Computed values

Within r²SCAN, the fluorine-lutetium pair (F(i)–Lu(Hf)) in monoclinic hafnia (space group P21/c) (charge -2) (remark: such values missed their lab check) is found to have an initial-state O 1s core-level shift ΔE_B with respect to the perfect crystal for the atom at 3.1 Å from the defect centre of -0.42 eV, an initial-state O 1s core-level binding-energy shift relative to the perfect crystal (single atom 3.3 Å from the defect center, lower value of the 2 inequivalent sites at that distance) of -0.56 eV, an O 1s BE shift vs. defect-free bulk in the initial-state approximation (single atom 3.3 Å from the defect centre, higher-valued of 2 environments at this distance) of -0.50 eV, an initial-state O 1s core-level shift ΔE_B with respect to the perfect crystal for the atom at 3.5 Å from the defect centre of -0.62 eV and an initial-state O 1s core-level shift ΔE_B with respect to the perfect crystal for the atom at 3.6 Å from the defect centre of -0.53 eV. The hydrogen-lanthanum pair (H(i)–La(Zr)) in ordered Hf0.5Zr0.5O2 (space group Pc) (polar orthorhombic phase, Hf and Zr in alternate (001) planes, charge -2) was studied in r²SCAN (remark: such values missed their lab check), where its initial-state O 1s core-level shift ΔE_B with respect to the perfect crystal for the atom at 4.3 Å from the defect centre equals -0.44 eV and its initial-state O 1s core-level shift ΔE_B with respect to the perfect crystal for the atom at 5.0 Å from the defect centre equals -0.45 eV. Within r²SCAN, F on O's site next to Zr on Y's site in cubic Y2O3 (space group Ia-3) (charge -2, on the Y site with 6 O at 2.25 to 2.33 Å) (remark: such values missed their lab check; the ground state's spin is unsure) is found to have an initial-state O 1s core-level shift ΔE_B with respect to the perfect crystal for the atom at 2.2 Å from the defect centre of -0.06 eV, an initial-state O 1s core-level shift ΔE_B with respect to the perfect crystal for the atom at 2.6 Å from the defect centre of -0.81 eV, an initial-state O 1s core-level shift ΔE_B with respect to the perfect crystal for the atom at 3.1 Å from the defect centre of -0.14 eV, an initial-state O 1s core-level shift ΔE_B with respect to the perfect crystal for the atom at 3.3 Å from the defect centre of -0.66 eV, an initial-state O 1s core-level shift ΔE_B with respect to the perfect crystal for the atom at 3.5 Å from the defect centre of -0.75 eV and an initial-state O 1s core-level shift ΔE_B with respect to the perfect crystal for the atom at 3.6 Å from the defect centre of -0.67 eV.